gaseous BCl3(AsH3), name: (arsine)trichloroboron
functional: ωB97M-V//ωB97X-D3(BJ)
As 4p share of the extra electron's orbital in the fragmented anion: 86 %
Cl 3p share of the extra electron's orbital in the fragmented anion: 6 %
H 1s share of the extra electron's orbital in the fragmented anion: 4 %
root-mean-square radius of the extra electron's orbital in the fragmented anion: 2.0 Å